Calculated properties

| formula | case | theory | remark | ¹⁷O quadrupolar coupling constant C_Q [MHz] | asymmetry ηQ of the quadrupole coupling tensor |
|---|---|---|---|---|---|
| amorphous InGaZnO4 (cooled at 270 K/ps) | O atom (bonded to 1 In and 2 Ga; 2.32 Å from the defect) at an O vacancy holding one H (charge +1; as H on metal; the missing O was bonded to 1 In, 1 Ga and 2 Zn; nearest metals Ga at 1.9 Å, Zn at 2.0 Å, In at 2.1 Å, Zn at 2.6 Å and Ga at 3.5 Å) | r2SCAN | such values missed their lab check; a learned potential made the glass | 5.59 | 0.64 |